Compound; Space group; Theory; Result
PtTi3C; Imma; DFT (r2SCAN); "L* value 74; CIELAB red-green coordinate a* 3; b* value 0.00; chroma C* 3"
Ga4Zn3AgBa2; P-4m2; DFT (r2SCAN); DOS(EF) 0.50 per eV per atom
Bi2In8Zn; Immm; DFT (r2SCAN); "dNN(Zn–In) 2.90 Å; smallest indium–indium separation d_min 3.03 Å; dNN(In–Bi) 3.19 Å"
MoCsH2Br8; P-1; r²SCAN+U+rVV10; "principal component of the electric field gradient at the cesium site -2.14 ×10²¹ V/m²; EFG asymmetry parameter η at the Cs site 0.38; abs(CQ) for Cs 0.178 MHz; highest Cs NQR frequency 0.038 MHz; principal component of the electric field gradient at the molybdenum site 9.43 ×10²¹ V/m²; EFG asymmetry parameter η at the Mo site 0.94"
Mn(HSO4)2·H2O; P21/c; r²SCAN+U+rVV10; electron effective mass m* 0.53 mₑ
Sn2Ni5Sr; Immm; DFT (r2SCAN); "Drude plasma energy ħΩ_p 3.41 eV; rms Fermi velocity ⟨v_F²⟩^(1/2) 2.93 ×10⁵ m/s; product of resistivity and mean free path 14.1 ×10⁻¹⁶ Ω m²; ωp,min 3.15 eV; Drude plasma energy (maximum over directions) 3.87 eV; electrical resistivity times electron mean free path (ρ·λ) for transport along the best axis 11.6 ×10⁻¹⁶ Ω m²"
CuPd2O5; C2/c; r²SCAN+U; formation enthalpy -0.54 eV/atom
Ni5B16; Pmma; DFT (r2SCAN); "3d-projected local density of states at the Fermi level per eV per nickel atom 0.49; 2p-projected local density of states at the Fermi level per eV per boron atom 0.13"
NiBa3; Cmmm; r²SCAN+rVV10; volume per atom 47.6 A^3/atom
BaCrSn2F8; P-1; r²SCAN+U+rVV10; "principal component of the electric field gradient at the barium site 10.9 ×10²¹ V/m²; EFG asymmetry parameter η at the Ba site 0.16; abs(CQ) for Ba 62.3 MHz; highest Ba NQR frequency 31.3 MHz; principal component of the electric field gradient at the chromium site -3.19 ×10²¹ V/m²; EFG asymmetry parameter η at the Cr site 0.81"
BaYNi10; Pmmm; DFT (r2SCAN); "average atomic basin volume of barium from Bader analysis 21.3 Å³; average atomic basin volume of yttrium from Bader analysis 14.1 Å³; average atomic basin volume of nickel from Bader analysis 13.3 Å³"
TiCs2O2S; Cmcm; r²SCAN shifted to the HSE06 gap; "E_onset (direct absorption, α = 1/μm) 4.35 eV; calculated optical absorption onset relative to Eg 0.58 eV; E_onset (direct absorption, α = 10/μm) 4.44 eV; absorption coefficient at 589 nm from direct transitions 0.00 per μm; theoretical maximum power conversion efficiency of a 0.5 μm thick solar cell from direct absorption 0.0 %"